crystal; symmetry; system; theory; remark; result; experiment
NiAs-type VP; -; (10-10) facet, 10.7 Å film; PBEsol; -; "average distance from each atom to its closest neighbor 2.332 angstrom; film thickness (nucleus to nucleus) 9.819 angstrom; minimum atomic pair distance r_min 2.285 angstrom"; -
face-centered cubic Ag; -; Nᵢ× center, 27-atom cell, from the pure elements; PET-OMAD-S (machine-learned potential); -; ΔEf 3.23 eV; -
HfSnGe2O8; I-4; Al substituting for Ge (site 1 of 2), 1 in 8; PBE; -; "M_tot per cell 1 μB; maximum atom-resolved spin moment 0.095 μB"; -
SnSi₃CGe₃; P3m1; Ge(Sn)× center, 32-atom cell; r²SCAN; -; D(E) averaged from about 0.4 eV below to about 0.4 eV above EF 0.063 states/eV per atom; -
SnGeSe₂; Pmn2₁; -; LDA; -; "computed largest spacing between adjacent energy levels near the Fermi level 0.421 eV; computed electronic gap between occupied and empty levels 0.421 eV"; -
In₄Ga₂Al₂Sb₃As₅; Pm; -; LDA; -; "ρ 5.333 g cm⁻³; average distance from each atom to its closest neighbor 2.541 angstrom; length of lattice vector a 7.362 angstrom; unit cell dimension b 4.240 angstrom; c-axis length 14.10 angstrom; lattice parameter β (conventional cell) 99.97 degrees"; -
Na₂ClBr; R-3m; (11-20) facet, 11.9 Å film; LDA; -; "average distance from each atom to its closest neighbor 2.722 angstrom; film thickness (nucleus to nucleus) 10.21 angstrom; minimum atomic pair distance r_min 2.663 angstrom"; -
GaNbS₂Se₂; Pm; isolated sheet, 1 layer; LDA; doubtful: the gap is so narrow that the bands may be crossed or inverted; computed bandgap 0.07 eV; -
InGaSeTe; R3m; sheet, 2 layers; PBE+D3(BJ); -; mh* (harmonic average over directions) 0.225 mₑ; -
Hf₄ZnSi; I422; (100) facet, 13.2 Å film; PBE; -; D(E) averaged from about 0.2 eV below to about 0.2 eV above EF 0.903 states/eV per atom; -
CSi3; R3m; neutral Si vacancy (next to 3 C), 28-atom cell; PBEsol; -; "avg. 1NN radial relaxation around the defect (+ outward, − inward) 0.004 angstrom; maximum host-atom displacement 2.110 angstrom"; -
Al₅GaN₆; P31m; Cd(Al) center (site 2 of 2), 20% Cd; RPBE; doubtful; M_tot per cell 0.987 μB; -
rock-salt AgCl; Fm-3m; -; GFN1-xTB (tight binding); -; K0 63 GPa; bulk modulus = 44 GPa (adiabatic)
Ga4SeS3; P3m1; neutral Se vacancy, under -2.4% of biaxial strain in the (0001) plane, 32-atom cell; HSE06@PBE; -; "computed largest spacing between adjacent energy levels near the Fermi level 1.142 eV; computed electronic gap between occupied and empty levels 1.142 eV"; -
GeSi₂C₂Sn; Cm; (010) facet, 3.4 Å film; SevenNet-0 (machine-learned potential); -; surface energy 0.82 J/m²; -
HfSn₃S₈; P-3m1; -; r2SCAN+rVV10; -; computed lowest direct band-gap energy E_dir 1.002 eV; -
Ti₃Pt₃Ge₂Si; P3m1; (11-20) facet, 8.4 Å film; PBEsol; -; E_vac − E_VBM 4.03 eV; -
MoAsF; R3m; isolated sheet, 3 layers; LAK; doubtful; E_vac − E_VBM 5.93 eV; -
Pd6GeSi2; P31m; As substituting for Si, 1 in 6; PBEsol; -; substitution energy E_sub 0.77 eV; -
Fe₂CoPd; Cmcm; (001) facet, 8.1 Å film; PBEsol; -; "D(E) averaged from about 0.2 eV below to about 0.2 eV above EF 0.869 states/eV per atom; spin polarization P close to the Fermi level -62.29 %; maximum atom-resolved spin moment 3.002 μB"; -
Pt₂GeSi; P2₁/m; -; r²SCAN; -; D(E) averaged from about 0.2 eV below to about 0.2 eV above EF 0.227 states/eV per atom; -
β-HgS; F-43m; (110) facet, 8.3 Å film; r2SCAN+rVV10; -; E_vac − E_VBM 5.79 eV; HgS (phase not stated): ionisation energy = 5.9 eV (photoelectric threshold)
Ge₇Si₃; Cm; As(Ge) center (site 1 of 7), 1 in 21; GFN1-xTB (tight binding); -; computed electronic gap between occupied and empty levels 0.000 eV; -
NaLaTe2; R-3m; (10-10) surface, 6.6 Å film; HSE06@PBE; -; conduction band minimum below the vacuum level 2.49 eV; -
LiC; Immm; (100) surface, 5.4 Å film; r²SCAN; -; E_vac − E_VBM 6.20 eV; -
1T-TiSe₂; P-3m1; isolated sheet, 3 layers; PBE+D3(BJ); -; energy of cleavage 0.60 J/m²; -
MgZnO₂; R3m; (11-20) facet, 6.4 Å film; LDA; -; computed bandgap 1.95 eV; Mg0.5Zn0.5O (alloy): band gap = 4.5 eV (film)
ZrHf₃O₈; Cmmm; (010) facet, 6.9 Å film; PBE; -; "average distance from each atom to its closest neighbor 2.003 angstrom; film thickness (nucleus to nucleus) 6.408 angstrom; minimum atomic pair distance r_min 1.919 angstrom"; -
NiPd; -; (110)-oriented film, about 8 Å thick ({100} on the underlying cubic axes), with Co for the outermost Ni; PBEsol; -; magnetic moment 0.87 μ_B/atom; -
ThAu₂Al₂; Cmme; Cd(Au) center (5-fold site), 1 in 12; AM05; doubtful: it includes the strain energy of another functional's geometry; substitution energy E_sub 1.59 eV; -
diamond-cubic Ge; Fd-3m; (001) facet, 8.6 Å film, hydrogen-capped; HSE06; -; computed bandgap 1.83 eV; -
WGeSi; Fmm2; -; LDA; -; D(E) averaged from about 0.4 eV below to about 0.4 eV above EF 0.215 states/eV per atom; -